Computed values

hcp Li, ε_[0001] = -1.5%, uniaxial | DFT (PBEsol) | ρ: 0.575 g/cm3; vs experimental value: unstrained Li (hcp, P63/mmc): density 0.544 g/cm³ (78 K, X-ray diffraction)